Computed values

crystal  space group  system  method  remark  surface energy [J/m2]
BaCaCdAsBi  Cmc21  (100) surface, 4.6 Å film  SG4  doubtful: it includes the strain energy of another functional's geometry  0.6
orthorhombic Au-Sn-Bi compound Au2SnBi  #59  (1 0 0)-oriented surface, 8.8 Å film  GGA-PBEsol  -  0.7
V5Sn  Cmmm  (100) surface, 6.5 Å film  r²SCAN  -  2.4
orthorhombic Hf-Co-Al compound HfCoAl2  #63  (0 0 1)-oriented surface, 9.9 Å film  mBEEF  doubtful: it includes the strain energy of another functional's geometry  2.2
tetragonal barium iron rhodium arsenide (BaFeRhAs2)  #119  (1 0 0)-oriented surface, 7.9 Å film  HSE  doubtful: it includes the strain energy of another functional's geometry  0.1
cubic Ca-Pt-Pd compound Ca2PtPd  #225  (1 1 0)-oriented surface, 4.9 Å film  r2SCAN+SOC  -  0.8
monoclinic tantalum selenide (Ta2Se3)  #11  (1 1 0)-oriented surface, 11.9 Å film  r2SCAN+SOC  doubtful: it includes the strain energy of another functional's geometry  1.2
η-Ti3N2  R-3m  (11-20) surface, 6.0 Å film  PET-MAD-S 1.6 (machine-learned potential)  -  2.9
AcTlSe2  R-3m  (11-20) surface, 4.5 Å film  PET-MAD-S 1.6 (machine-learned potential)  -  0.5
tetragonal Hf-Ir compound HfIr8  #139  (1 1 0)-oriented surface, 11.6 Å film  r²SCAN  -  3.0
tetragonal LaIr2GeSi  #107  (1 0 0)-oriented surface, 16.5 Å film  r²SCAN  -  1.6
anti-CdCl2-type Y2C  -  (11-20)-oriented surface, 5.3 Å film  HSE  doubtful: it includes the strain energy of another functional's geometry  1.5
tetragonal Ba-Au-Ag-Ga compound BaAu2AgGa  #119  (1 0 0)-oriented surface, 6.7 Å film  PET-OMAD-S (machine-learned potential)  -  0.7
α-PbO2  Pbcn  (010) surface, 11.9 Å film  GAM  doubtful: it includes the strain energy of another functional's geometry  0.8
cubic Nb-W-Mo compound Nb2WMo  #225  (1 1 0)-oriented surface, 4.5 Å film  DFT-LDA  doubtful: it includes the strain energy of another functional's geometry  3.2
TiCu3  Pmmn  (100) surface, 4.3 Å film  WC  doubtful: it includes the strain energy of another functional's geometry  2.1
monoclinic indium zirconium chloride (In2ZrCl6)  #12  (0 0 1)-oriented surface, 5.7 Å film  HSE  doubtful: it includes the strain energy of another functional's geometry  0.0
monoclinic barium silver oxide (Ba4Ag2O)  #11  (0 1 0)-oriented surface, 11.7 Å film  SevenNet-0 (machine-learned potential)  -  0.1
rhombohedral Co-Ni compound Co3Ni  #166  (11-20)-oriented surface, 7.3 Å film  MEAM (force field)  -  2.0
tetragonal hafnium manganese phosphide (HfMn2P2)  #139  (1 0 0)-oriented surface, 7.6 Å film  GGA-PBEsol  -  2.7
orthorhombic La2OSe2  #36  (1 1 0)-oriented surface, 12.0 Å film  HSE  doubtful: it includes the strain energy of another functional's geometry  0.9
monoclinic Ta-Mo compound TaMo3  #12  (1 0 0)-oriented surface, 4.7 Å film  r²SCAN  -  3.6
tetragonal Rb2RuCl5Br  #107  (1 0 0)-oriented surface, 7.0 Å film  WC  doubtful: it includes the strain energy of another functional's geometry  0.1
MgLa2P2  P4/mbm  (101) surface, 10.6 Å film  OFR2  doubtful: it includes the strain energy of another functional's geometry  1.4
monoclinic Pb2SeTe  #12  (0 1 0)-oriented surface, 11.1 Å film  r²SCAN  -  0.4
LaYAgZn  F-43m  (110) surface, 15.5 Å film  MACE-MPA-0 (machine-learned potential)  -  0.8
tetragonal Ru-Ir-Co compound Ru4Ir4Co  #139  (1 1 0)-oriented surface, 11.3 Å film  r²SCAN  doubtful: it includes the strain energy of another functional's geometry  3.4
orthorhombic yttrium aluminum oxide (YAlO3)  #26  (0 1 0)-oriented surface, 11.3 Å film  HSE  -  1.3
Zr2PbC MAX phase  -  (11-20)-oriented surface, 5.1 Å film  r²SCAN  -  1.8
tetragonal Hf-Ni compound Hf2Ni  #140  (1 0 1)-oriented surface, 10.0 Å film  GGA-PBEsol  -  2.1
tetragonal Ir-Sn compound IrSn4  #125  (1 0 0)-oriented surface, 6.3 Å film  DFT-LDA  doubtful: it includes the strain energy of another functional's geometry  0.7
monoclinic titanium nickel nitride (Ti6Ni2N)  #12  (1 0 0)-oriented surface, 15.1 Å film  r²SCAN  -  2.6